Simulation summary

r2SCAN+rVV10 gives Sr2Ca3As3 (P63/mcm) a states at the Fermi level per eV per atom of its element (Sr 4d) of 0.029, a states at the Fermi level per eV per atom of its element (Ca 3d) of 0.13, a states at the Fermi level per eV per atom of its element (As 4s) of 0.005 and a states at the Fermi level per eV per atom of its element (As 4p) of 0.026.

DFT-r2SCAN gives Ga4Al2O9 (P-3c1) a mean Bader charge (Ga) of 2.01 e, a mean Bader charge (Al) of 2.59 e and a mean Bader charge (O) of -1.47 e.

DFT-r2SCAN predicts that Mn2NiSi (I-4m2) has a nearest neighbours (Mn–Mn) of 2.53 Å, a nearest neighbours (Mn–Ni) of 2.53 Å and a nearest neighbours (Mn–Si) of 2.53 Å.

r2SCAN+rVV10 gives InHfSe2 (R3m) a reflectance (450 nm) of 39 %, a reflectance (550 nm) of 38 %, a reflectance (633 nm) of 26 % and a reflectance (650 nm) of 22 %.